{"compound": "Cu₂HgGeTe₂SSe", "space_group": "Cm", "system": "uniaxial [001] strain of +2.4%, laterally clamped", "method": "r²SCAN", "remark": "without LO-TO splitting", "top zone-centre optical mode [1/cm]": 302}